Simulation summary

Within HSE06, Al_In point defect close to the interface of amorphous Al₂O₃ on amorphous In₃GaZn₂O₈ (depth in a-Al₂O₃ = 0.1 Å, relative to interface 1) (remark: one site in one model; a metastable level; the glass itself may hold the carrier; involves a charge at which the stack's own anions bond to each other; this method missed its lab check) is found to have an ε(+2/+1) − E_VBM, a-In₃GaZn₂O₈ of 1.26 eV.

C_O point defect close to the interface of amorphous HfO₂ on amorphous In₃GaZn₂O₈ (depth in a-In₃GaZn₂O₈ = 0.5 Å, relative to interface 1) was studied in HISS (remark: one site in one model; a metastable level in HSE06; the glass itself may hold the carrier; includes a wider rearrangement of the stack; the same calculation in HSE06 missed its lab check), where its ε(+4/+3) − E_VBM, a-In₃GaZn₂O₈ equals 3.18 eV.